DFT results

## ordered Ta$_{0.2}$Nb$_{0.8}$C (No. 187), at the lattice parameters of TaNb$_4$N$_5$
DFT (PBEsol) results
electronic density of states near the Fermi level (within about 0.2 eV): 0.734 states/eV per atom

## ordered Ga$_{0.75}$Al$_{0.25}$As (No. 6)
DFT (PBEsol) results
theoretical band gap: 0.60 eV
measured: Ga0.75Al0.25As (alloy, F-43m): band gap 1.81 eV (film, 300 K, direct, reflectivity)